DFT results

formula & symmetry & system & method & result \\
\hline
NbSnS₄ (niobium tin sulfide) & P2/m, No. 10 & - & PBE+D3(BJ) & volume 21.0 Å³ per atom \\
LaYH6O6 & P-6 & - & DFT-LDA & hole mass (harmonic mean over directions) 0.953 m_e; energy of mixing from LaH3O3 and YH3O3 in the P63/m structure 11.16 meV/atom \\
TiNb2MoSi8 & C222 & Bi substituting for Si (next to 1 Mo, 2 Nb, 9 Si and 2 Ti), 6.25% Bi & optB88-vdW & density of states within about 0.4 eV of the Fermi level 0.389 states/eV per atom \\
Al4BP5 & Cm & - & SevenNet-0 (machine-learned potential) & shear modulus (Hill average) 37.11 GPa; Young's modulus (Hill average) 98.85 GPa; highest zone-centre vibration of the computed cell 572.6 cm⁻¹; Poisson's ratio (Hill average) 0.332; Vickers hardness (empirical estimate) 5.603 GPa; longitudinal speed of sound in a polycrystal 7.815 km/s \\